Computed values

Mg5S3Se2 [Cm], +2.4% biaxial strain in the (001) plane / PET-OMAD-S (machine-learned potential) / E_strained − E_unstrained: 4.592 meV/atom / average of the two in-plane principal stresses (tension taken as positive): 1.317 GPa
Ni3AgN [Pm-3m], under biaxial strain of +1.5% in the (001) plane / PET-OMat-S (machine-learned potential) / E_strained − E_unstrained: 4.465 meV/atom / average of the two in-plane principal stresses (tension taken as positive): 4.127 GPa
MgCN2 [R-3m], -2.4% uniaxial strain along [11-20], other dimensions held / r²SCAN / E_strained − E_unstrained: 3.649 meV/atom / axial stress under uniaxial loading (tensile positive): -4.142 GPa
LiLu2RuO6 [P21/c], -2.4% uniaxial strain along [010], other dimensions held / PET-OMat-S (machine-learned potential) / E_strained − E_unstrained: 5.630 meV/atom / axial stress under uniaxial loading (tensile positive): -6.792 GPa
Ba4Se3Te [I4/mmm], uniaxial ε_[110] = +1%, ε⊥ = 0 / GGA-PBEsol / E_strained − E_unstrained: 0.721 meV/atom / axial stress under uniaxial loading (tensile positive): 0.622 GPa
FeSi-type RuGe, under uniaxial strain of -0.5% in the [110] direction / r²SCAN / E_strained − E_unstrained: 0.271 meV/atom / axial stress under uniaxial loading (tensile positive): -1.208 GPa
10H-silicon carbide [P3m1], under uniaxial strain of +1% in the [0001] direction / GGA-PBEsol / E_strained − E_unstrained: 1.700 meV/atom / axial stress under uniaxial loading (tensile positive): 5.246 GPa
YAlN2 [P3m1], -1% biaxial strain in the (10-10) plane / GGA-PBEsol / E_strained − E_unstrained: 1.887 meV/atom / average of the two in-plane principal stresses (tension taken as positive): -2.078 GPa
half-Heusler TiIrAs, under biaxial strain of -0.5% in the (001) plane / r²SCAN / E_strained − E_unstrained: 0.668 meV/atom / average of the two in-plane principal stresses (tension taken as positive): -1.150 GPa
Pb4GeSn3 [Amm2], -2.4% biaxial strain in the (010) plane, other dimensions held / PET-MAD-S 1.6 (machine-learned potential) / E_strained − E_unstrained: 12.35 meV/atom / average of the two in-plane principal stresses (tension taken as positive): -2.381 GPa
Cu2Al2SeS3 [C2], under uniaxial strain of +1% in the [010] direction / r²SCAN / E_strained − E_unstrained: 0.383 meV/atom / axial stress under uniaxial loading (tensile positive): 0.644 GPa
SnSi7 [I-42m], under biaxial strain of -1% in the (001) plane / r²SCAN / E_strained − E_unstrained: 2.251 meV/atom / average of the two in-plane principal stresses (tension taken as positive): -1.684 GPa
wurtzite indium phosphide, under biaxial strain of -4.5% in the (10-10) plane / optB88-vdW / E_strained − E_unstrained: 40.33 meV/atom / average of the two in-plane principal stresses (tension taken as positive): -5.493 GPa
stannite Cu2CdSnTe4, under uniaxial strain of +0.75% in the [100] direction / r²SCAN / E_strained − E_unstrained: 0.189 meV/atom / axial stress under uniaxial loading (tensile positive): 0.268 GPa
Zn6S2TeSe3 [P1], +1.5% uniaxial strain along [001], other dimensions held / r²SCAN / E_strained − E_unstrained: 1.728 meV/atom / axial stress under uniaxial loading (tensile positive): 1.649 GPa
Rb2Ga2SiGe [P-6m2], under biaxial strain of +2% in the (0001) plane / BEEF-vdW / E_strained − E_unstrained: 7.094 meV/atom / average of the two in-plane principal stresses (tension taken as positive): 1.730 GPa
SrAgO2 [C2/m], under uniaxial strain of +2.4% in the [001] direction / DFT-LDA / E_strained − E_unstrained: 2.186 meV/atom / axial stress under uniaxial loading (tensile positive): 2.124 GPa
Bi2Ti4O11 [C2/m], -1% biaxial strain in the (001) plane / GGA-PBEsol / E_strained − E_unstrained: 2.048 meV/atom / average of the two in-plane principal stresses (tension taken as positive): -2.728 GPa
K2MgH3F [Immm], (001) biaxial strain, ε∥ = +2%, ε⊥ = 0 / GGA-PBEsol / E_strained − E_unstrained: 2.873 meV/atom / average of the two in-plane principal stresses (tension taken as positive): 1.422 GPa
Au2Tl2I3Br5 [P1], under biaxial strain of -1.5% in the (001) plane / r2SCAN+rVV10 / E_strained − E_unstrained: 1.226 meV/atom / average of the two in-plane principal stresses (tension taken as positive): -0.398 GPa
Mg5S4Te [I-4m2], under biaxial strain of +0.75% in the (001) plane / r²SCAN / E_strained − E_unstrained: 0.394 meV/atom / average of the two in-plane principal stresses (tension taken as positive): 0.337 GPa
Ba2ZrPbO6 [Fm-3m], under uniaxial strain of -1% in the [111] direction / GGA-PBEsol / E_strained − E_unstrained: 0.874 meV/atom / axial stress under uniaxial loading (tensile positive): -1.863 GPa
PbB2SnO6 [R-3], under uniaxial strain of +3% in the [0001] direction / GGA-PBEsol / E_strained − E_unstrained: 2.475 meV/atom / axial stress under uniaxial loading (tensile positive): 2.219 GPa
palladium diselenide [Pa-3], under biaxial strain of +0.75% in the (001) plane / r²SCAN / E_strained − E_unstrained: 0.655 meV/atom / average of the two in-plane principal stresses (tension taken as positive): 0.639 GPa